Compound; System; Theory; Remark; Integrated IR absorption intensity per cell, polarised along the surface normal [km/mol]
Q³ α-cristobalite SiO2(101) surface (4.9 SiOH nm⁻²); band of the O-H stretch of OH bonded to Si (one mode per cell) at the reacting site after the step O-H* + SiH2I2 → O-SiH2I* + HI, cell area 1.6 nm²; rev-vdW-DF2; "not checked against measurements; the product may have lower forms"; 33